Computed values

Pt2NiIrAl6 in P3m1 / r2SCAN / volume per atom: 15 Å³/atom
barium palladium nickel antimonide (Ba2PdNiSb2) in P-6m2, hexagonal / MACE-MPA-0 (machine-learned potential) / volume per atom: 29 Å³/atom